Simulation summary

HSE06 hybrid DFT gives a (010)-oriented surface of CaRh2B2 (Fddd, orthorhombic) (4.6 Å slab) (remark: doubtful: it includes the strain energy of another functional's geometry) a surface formation energy of 1.75 J m-2.
HSE06 hybrid DFT predicts that a (100)-oriented surface of LiCaBi (Pnma, orthorhombic) (7.7 Å slab) has a surface formation energy of 0.79 J m-2.